Computed values

1. CdTiBr5Cl, sheet: AM05 (remark: doubtful: the cell and its end members may not have kept one structure) E_mix (reference: CdTiCl6 and CdTiBr6 sheets of the same type) -1.327 meV/atom